Computed values

- low-cristobalite SiO2(101) (single-silanol coverage: 4.9 nm⁻²), band of the bend of OH bonded to Si (mixed with the Si-O stretch of OH bonded to Si; the higher in wavenumber of 2 such; one mode per cell) at the reacting site after the step In-O-H* + HfCl4 → In-O-HfCl3* + HCl (earlier: InMe3 binds at O-H and loses Me as CH4, then H2O replaces the grafted group's Me with OH, releasing CH4 (twice)), cell covering 1.6 square nanometres: r2SCAN+rVV10 (remark: not checked against measurements; the product may have lower forms) infrared band strength per cell for out-of-plane polarisation 3.2 km/mol